First-principles data

formula; space group; case; method; remark; γ_surf [J/m^2]
ordered Hf1.5Ti0.5NiPdGe2; No. 35; (001) surface plane, nonmagnetic calculation; r²SCAN; may be polar; 1.78